DFT results

tetragonal AgCu₃P₄Sr₂ [P4̄m2], neutral Agᵢ defect, 30-atom cell, μi = μi(pure element) | r2SCAN | formation energy 2.1 eV
Ta5Pd [P4/mmm], (110) surface, 9.3 Å film | PBEsol | surface energy 2.6 J/m²
monoclinic Al₃InO₆ [Cm] | MACE-MPA-0 (machine-learned potential) | formation energy -2.7 eV per atom
hexagonal CoGa₃Ti₂(101̄0) surface [P6₃/mmc], 13.0 Å slab | r2SCAN | work function 4.0 eV
WRuB4 [P-6m2] | r2SCAN | density of states within about 0.4 eV of the Fermi level 0.294 states/eV per atom
orthorhombic In₃ScZr₂ [Cmmm] | PET-OMat-S (machine-learned potential) | lowest optical phonon at the zone centre (negative if imaginary) 102.9 cm⁻¹
pyrite-type iron ditelluride(001) surface, 9.3 Å slab | r2SCAN | mean distance to the nearest neighbour 2.513 Å | distance between the film's outermost nuclei 7.865 Å | shortest distance between two atoms 2.471 Å
orthorhombic Hg₂MgTe₃(010) surface [Imm2], 13.8 Å slab | LDA (remark: doubtful: it includes the strain energy of another functional's geometry) | surface energy 0.3 J/m²
hexagonal B₄HfZr(112̄0) surface [P6/mmm], 9.4 Å slab | WC | calculated band gap 0.0 eV
monoclinic Br₄CaRb₂(001) surface [C2/m], 8.1 Å slab | PBEsol | surface energy 0.2 J/m²
trigonal Cu₂MgPd₃(101̄0) surface [P3̄m1], 14.7 Å slab | PBEsol | density of states within about 0.2 eV of the Fermi level 0.271 states/eV per atom
tetragonal AlCa₂Cu₃Ge₄ [P4̄m2], neutral V(Ca) defect, 30 atoms/cell | PBEsol | density of states within about 0.4 eV of the Fermi level 0.308 states/eV per atom
In6SnP4As2Sb [C2], close pair | BEEF-vdW (remark: doubtful: it includes the strain energy of another functional's geometry) | interaction energy of the pair (negative for attraction) -0.036 eV
monoclinic La₆RuTe₅(010) surface [C2/m], 13.4 Å slab | PBEsol | work function 3.2 eV
tetragonal F₄O₂Rb₂Te [I4/m] | SevenNet-l3i5 (machine-learned potential) | shear modulus (Hill average) 5.97 GPa | Young's modulus (Hill average) 14.93 GPa | elastic constant C11 15.88 GPa | elastic constant C12 5.77 GPa | elastic constant C13 6.41 GPa | elastic constant C33 21.96 GPa
monoclinic Ag₈Ga₄Sr [C2/m], neutral V(Ag) defect (10-fold site), 26-atom cell, μi = μi(pure element) | PBEsol | formation energy 0.7 eV